| Formula | Symmetry | Functional | Result |
|---|---|---|---|
| NaAcCd2O4 | I4/mmm, no. 139 | DFT-HSE06 | calculated E_g (direct) 1.15 eV; calculated band gap including spin-orbit coupling 0.68 eV; calculated direct gap E_g,dir with spin-orbit coupling included 0.68 eV |
| Y3Te2S2 | C2/m, no. 12 | r2SCAN+rVV10 | wavelength at the reflectance minimum 720 nm; dip reflectivity R_dip 15 % |
| Ni2VTe2Se | P21/m, no. 11 | r2SCAN+rVV10 | mean Ni Bader volume 12.5 Å3; mean V Bader volume 10.5 Å3; mean Te Bader volume 31.4 Å3; mean Se Bader volume 29.7 Å3 |
| BaSc4S6 | Cmcm, no. 63 | DFT-r2SCAN | ⟨q_Bader⟩(Ba) 1.45 e; ⟨q_Bader⟩(Sc) 1.76 e; ⟨q_Bader⟩(S) -1.41 e |
| TlCo3O6 | C2/m, no. 12 | DFT-HSE06 | calculated E_g (direct) 2.62 eV; calculated band gap including spin-orbit coupling 2.48 eV |
| Rb2BaP4O12 | I-4, no. 82 | DFT-r2SCAN | hole effective mass in the ab plane 32 mₑ; m_h* along c 36 mₑ |
| Co2Ta2O7 | C2/m | r2SCAN+U | electron mass 17° off the [10−1] direction 1.7 mₑ; electron mass 4° off the [101] direction 1.9 mₑ |
| Nb6AlSb | Pm-3, no. 200 | DFT-r2SCAN | DOS(E_F) 1.13 per eV per atom |